First-principles data

the reaction HCN* → CH* + N* on Si/Ti-terminated C54-TiSi2(131) (axes a < b < c) was studied in optB88-vdW//rev-vdW-DF2 (remark: the same calculation in rev-vdW-DF2 missed its lab check; the surface itself rearranges), where its activation barrier from the adsorbed reactant equals 0.70 eV.
Mo(CO)6 adsorbed on a full inhibitor layer of butyl(dimethylamino)dimethylsilane (bound by SiMe2(nBu)(NMe2) + H* → SiC6H15* + C2H7N; 2.1 per nm²), less one molecule per cell, on a-SiO₂ (4.1 OH/nm²) (supercell area of 1.45 nm²) was studied in rev-vdW-DF2//r²SCAN+rVV10 (remark: not checked against measurements; one patch of a glass that a learned potential made; the slab has a lower form), where its molecular adsorption energy (negative if bound) equals -0.47 eV.